First-principles data

ωB97M-V//r2SCAN+rVV10 with a CCSD(T) cluster correction predicts that the etch step (*Si)GeH(OH)2 + H2O(g) → *SiH + GeH(OH)3(g) (H2O breaking the last Ge-Si back bond) on Si(111) covered by 1 ML H (one per top Si atom) (1.15 nm² surface cell) (remark: r2SCAN+rVV10 missed its lab check on barriers) has an intrinsic activation energy (relative to the adsorbed reactant) of 1.98 eV, an ETS − E_separated reactants of 1.61 eV and a reverse barrier from the adsorbed products of 1.74 eV. ωB97M-V//r2SCAN+rVV10 gives the reaction SiH3CH3(g) → SiH2CH3* + H* (dissociative adsorption) at two neighbouring atoms of a step's edge (bare Si and bare Si) on H-covered 4H-SiC(000-1) with bilayer steps, apart from the reacting sites (2.62 nm² surface cell) (remark: r2SCAN+rVV10 missed its lab check on barriers; a barrierless path may exist; a spin crossing wasn't calculated; its electronic state is in doubt) an activation barrier from the adsorbed state of 0.14 eV, a reverse activation barrier Ea(rev) of 3.20 eV and an overall kinetic barrier (largest cumulative energy climb between any state and a later one) of 0.14 eV. r2SCAN+rVV10 gives the etch step *NbOF2 + *F → NbOF3(g) (the Nb is an adatom, and takes F from the terrace) on Nb(110) with 7.3×10¹⁴ F/cm² on its terrace (1.23 nm² surface cell) (remark: not checked against measurements; a higher saddle may lie on the way) a reaction barrier of 0.22 eV, a reverse barrier from the adsorbed products of 0.08 eV and an overall activation energy with desorption included, taken as the largest climb from any state to a later one of 3.33 eV. HSE06-D3(BJ)//r2SCAN+rVV10 gives the reaction C5H7O2* + H2 → Hacac + H* at a full inhibitor layer of acetylacetone (enol) (bound by Hacac + NH2* → C5H7O2* + NH3; 3.4 per nm²) on a-Si3N4 surface bearing 4.3 NH2 groups and 4.3 NH groups per nm² (1.16 nm² supercell) (remark: r2SCAN+rVV10 missed its lab check on layers' densities and losses; a higher saddle may lie on the way; its edge-sharing tetrahedra may be unusually reactive; one patch of a glass that a learned potential made; the slab has a lower form) an Ea from the adsorbed state of 2.06 eV and an energy of the transition state with respect to the separated reactants of 1.97 eV. r2SCAN+rVV10 gives the reaction O-H* + Ge2H6 → O-GeH3* + GeH4 on dried amorphous SiO2, with strained, exposed Si and 1.4 free OH per nm² (1.45 nm² cell) (remark: this method missed its lab check on barriers; one patch of a glass that a learned potential made; the slab has a lower form) an Ea from the adsorbed state of 2.13 eV and an energy of the transition state with respect to the separated reactants of 1.61 eV. rev-vdW-DF2//r2SCAN+rVV10 gives the etch step *PtF5 + *F → PtF6(g) (the Pt is an adatom, and takes F from the terrace) on Pt(111) with 8.4 F per nm² on its terrace (1.07 nm² cell) (remark: not checked against measurements; its electronic state is in doubt) an activation barrier from the start of the path of 0.97 eV and a reverse barrier from the adsorbed products of 0.95 eV. RPBE//r2SCAN+rVV10 gives the reaction imidazole → N2C3H3* + H* (by N-H scission) on clean Mo(110) (1.12 nm² supercell) (remark: r2SCAN+rVV10 missed its lab check on barriers) an Ea from the adsorbed state of 0.90 eV and an energy of the transition state with respect to the separated reactants of -0.02 eV. RPBE//r2SCAN+rVV10 predicts that the reaction H2O(g) + H* → OH* + H2(g) (exchange with a surface group; the molecule's H atom bonds to the surface group's H atom, and the rest of the molecule stays on the surface) at a surface Ga atom on H-covered (0001) surface of GaN (0.75 ML H coverage, 1.05 nm² surface cell) (remark: not checked against measurements; a higher saddle may lie on the way; the saddle covers only part of the step) has an activation barrier from the adsorbed state of 0.79 eV, an ETS − E(separated reactants) of 0.09 eV and a reverse barrier from the adsorbed products of 0.15 eV. optB88-vdW//r2SCAN+rVV10 gives the reaction C2H5O* → C2H4 + O* + H* at a full inhibitor layer of ethanol (bound by EtOH + OH* → C2H5O* + H2O; 4.7 per nm²) on a-Ta2O5 with an OH site density of 4.7 sites/nm² (1.27 nm² supercell) (remark: r2SCAN+rVV10 missed its lab check on layers' densities and losses; one patch of a glass that a learned potential made; the slab has a lower form) an energy barrier of 1.98 eV, an E_rxn, adsorbed final state of 1.40 eV, a reaction energy including product desorption of 1.79 eV and an energy cost of desorbing the volatile by-product of 0.39 eV. rev-vdW-DF2//r2SCAN+rVV10 gives the ligand transfer F* + HCOOH → HCOO* + HF, which hands HCOO to the added Al atom (originally bonded to 5 F) on α-AlF3(01-12) with a single AlF3 ad-unit (1.92 nm² surface cell) (remark: r2SCAN+rVV10 missed its lab check on barriers; a higher saddle may lie on the way; a lower path may exist; the barrier may be largely the molecule's release from another site) an intrinsic activation energy (relative to the adsorbed reactant) of 2.03 eV, an ETS − E_separated reactants of 0.15 eV and a reverse barrier from the adsorbed products of 1.00 eV. r2SCAN+rVV10 gives the etch step *TiCl2 + HCl(g) → *TiCl2-Cl + H (on 1 O) (HCl splitting its H-Cl bond) on surface-chlorinated rutile-type TiO2(110) with Cl areal densities of 2.6 nm⁻² (terminal) and 2.6 nm⁻² (bridging) (before the step, one Ti at the site has bonded neighbors O at 1.83, 1.84, 1.96, 2.01 Å and Cl at 2.47, 2.50 Å, simulation cell area 1.15 nm²) (remark: not checked against measurements; a higher saddle may lie on the way; includes the strain of a crowded layer; sensitive to the slab's thickness; the saddle covers only a later part of the step) an intrinsic activation energy (relative to the adsorbed reactant) of 1.31 eV, an ETS − E_separated reactants of 0.62 eV and an overall barrier height, max(Ej − Ei) for state j after state i of 1.31 eV. optB88-vdW//r2SCAN+rVV10 predicts that the reaction Ru(CO)3(tmm·H)* + H2 → Ru(CO)2(tmm·H)(H2)* + CO on hydroxylated monoclinic ZrO2(-111), with 4.5 bridging OH per nm², carrying the product of O-H* + Ru(tmm)(CO)3 → O-Ru(CO)3(tmm·H)* (1.33 nm² cell) (remark: not checked against measurements; a lower path may exist; the ligand could probably leave far faster unaided) has an Ea from the adsorbed state of 0.92 eV and an energy of the transition state with respect to the separated reactants of 0.76 eV. r2SCAN+rVV10 gives the reaction B2H6(g) → BH3* + BH3(g) (dissociative adsorption) at the two atoms of one dimer (bare Si and bare Si) on H-passivated Si(001)-2×1, except at the reaction site, with a single subsurface Ga atom just below that site (2.36 nm² surface cell) (remark: this method missed its lab check on barriers; a lower path may exist; no saddle was found) an activation barrier from the adsorbed state of 1.53 eV and an overall reaction barrier, maximum energy rise from any state to a subsequent state, including product desorption of 1.53 eV. RPBE//r2SCAN+rVV10 predicts that the reaction O-H* + SiH3(NiPr2) → O-SiH3* + HNiPr2 (first ligand exchange) on amorphous InGaZnO4 with 6.9 OH per nm² (1.16 nm² cell) (remark: r2SCAN+rVV10 missed its lab check on barriers; a higher saddle may lie on the way; one patch of a glass that a learned potential made) has an activation barrier from the adsorbed state of 0.33 eV, an ETS − E(separated reactants) of 0.90 eV and an overall reaction barrier, maximum energy rise from any state to a subsequent state, including product desorption of 0.90 eV. RPBE//r2SCAN+rVV10 gives the ligand transfer F* + HI → I* + HF, which hands I to a top Hf atom (originally bonded to 5 F and 1 O) on non-crystalline HfO2 with 6.7 F atoms per square nanometre (1.19 nm² surface cell) (remark: r2SCAN+rVV10 missed its lab check on barriers; one patch of a glass that a learned potential made; the barrier may be largely the molecule's release from another site; the products lie above the transition state; the saddle covers only part of the step; the surface is metastable, as it has a lower form) an intrinsic activation energy (relative to the adsorbed reactant) of 0.43 eV, an ETS − E_separated reactants of 0.50 eV and an overall activation energy with desorption included, taken as the largest climb from any state to a later one of 0.53 eV. r2SCAN+rVV10 predicts that the etch step (*Ge)2SiH2 + H(g) → (*Ge)SiH3 + *Ge• (H• breaking the Si-Ge back bond, from the Si side; once the site has reacted with 1 H2) on Si0.5Ge0.5(100)-(2×1), with one H on each dimer atom (Si site with initial d(Si–H) = 1.49, 1.49 Å and d(Si–Ge) = 2.38, 2.38 Å, 1.22 nm² supercell) (remark: this method missed its lab check on barriers; no saddle was found; one random arrangement of the alloy; semilocal DFT tends to lower or remove radicals' barriers) has an activation barrier from the start of the path of 0.00 eV.